First-principles data

DFT-PBE predicts that a two-dimensional structure of PtPdSe2S2 (+1.5% uniaxial strain along a shortest lattice vector) (remark: doubtful) has an electron affinity χ of 4.5 eV.
DFT-PBEsol gives a two-dimensional structure of MoSe2 (+1% biaxial strain in its plane) an electron affinity χ of 3.9 eV.
PBE0@PBE gives a sheet of ZnGeBr6 an electron affinity χ of 5.0 eV.
HSEsol gives a two-dimensional structure of SnSe2 an electron affinity χ of 5.7 eV.
PBE0@PBE gives a sheet of Sn3S4Se2 (remark: doubtful) an electron affinity χ of 4.5 eV.
LAK gives a two-dimensional structure of SnBiSbTe4 an electron affinity χ of 4.2 eV.
HSE06@PBE predicts that a two-dimensional structure of ZrNBr (-2% biaxial strain in its plane) has an electron affinity χ of 3.5 eV.
DFT-PBEsol predicts that a two-dimensional structure of ReNbS2Te2 (remark: doubtful) has an electron affinity χ of 3.6 eV.
DFT (LDA) gives a sheet of InBCO (remark: doubtful) an electron affinity χ of 7.1 eV.
DFT-PBE gives a two-dimensional structure of VS2 (on the lattice of MoS2) an electron affinity χ of 5.9 eV.
DFT (LDA) gives a two-dimensional structure of LiO4Br (on the lattice of LiO4I) an electron affinity χ of 5.2 eV.
DFT-PBEsol predicts that a two-dimensional structure of PbCl2 (+1% uniaxial strain along a shortest lattice vector, other dimensions held) has an electron affinity χ of 4.3 eV.
DFT (LDA) predicts that a two-dimensional structure of Ga4TeSe2S (remark: doubtful) has an electron affinity χ of 4.2 eV.
DFT-PBEsol gives a two-dimensional structure of InGaS2 (on the lattice of InGaSe2) (remark: doubtful) an electron affinity χ of 5.0 eV.
MS2 gives a two-dimensional structure of HfSnS2Se2 (remark: doubtful) an electron affinity χ of 6.1 eV.
DFT-PBEsol predicts that a sheet of MoW2Te6 has an electron affinity χ of 3.6 eV.
DFT (LDA) predicts that a sheet of BO2N (+0.5% uniaxial strain in its plane, at right angles to a shortest lattice vector) (remark: doubtful) has an electron affinity χ of 7.5 eV.
DFT (LDA) gives a sheet of InTe an electron affinity χ of 4.0 eV.
DFT (LDA) gives a two-dimensional structure of ZrTiSn2S8 an electron affinity χ of 5.9 eV.
DFT-r2SCAN predicts that a two-dimensional structure of ZrSSe (on the lattice of SnSSe) (remark: doubtful) has an electron affinity χ of 5.1 eV.
DFT-PBEsol predicts that a sheet of Pb2SSe (+0.75% biaxial strain in its plane) (remark: doubtful) has an electron affinity χ of 3.2 eV.
optB88-vdW predicts that a two-dimensional structure of Al2SeS (+2% biaxial strain in its plane) has an electron affinity χ of 4.0 eV.
SCAN predicts that a two-dimensional structure of Sn4S5Se3 (+1% uniaxial strain in its plane, at right angles to a shortest lattice vector) (remark: doubtful) has an electron affinity χ of 5.1 eV.
SCAN predicts that a sheet of InGaSe2 (+1.6% uniaxial strain in its plane, at right angles to a shortest lattice vector, other dimensions held) (remark: doubtful) has an electron affinity χ of 4.5 eV.
SCAN predicts that a sheet of NiO2 (+3% biaxial strain in its plane) has an electron affinity χ of 7.1 eV.
HSEsol gives a two-dimensional structure of ScSbSe2Te (remark: doubtful) an electron affinity χ of 4.0 eV.
HSE06@PBE predicts that a two-dimensional structure of SbNbC2 (-1.2% uniaxial strain in its plane, at right angles to a shortest lattice vector) (remark: doubtful) has an electron affinity χ of 4.8 eV.
PBEsol+SOC gives a two-dimensional structure of PtSe2 (-0.75% biaxial strain in its plane) an electron affinity χ of 4.3 eV.
HSE03 gives a two-dimensional structure of Ge2SeTe an electron affinity χ of 3.6 eV.
HSE06@PBE predicts that a two-dimensional structure of Mo2S3Te (-3% biaxial strain in its plane) has an electron affinity χ of 3.5 eV.
SCAN predicts that a two-dimensional structure of SnSSe (+4.8% biaxial strain in its plane) (remark: doubtful) has an electron affinity χ of 5.3 eV.
LAK predicts that a two-dimensional structure of InB2N3 (+3% uniaxial strain in its plane, at right angles to a shortest lattice vector, other dimensions held) has an electron affinity χ of 1.9 eV.